crystal & space group & theory & formation energy [eV per atom] \\
\hline
BrFOSn2 & Cmme & HSE06 & -1.4 \\
Al3GaIn4Sb8 & Cm & PET-OMAD-S+D3(BJ) (machine-learned potential) & 0.0 \\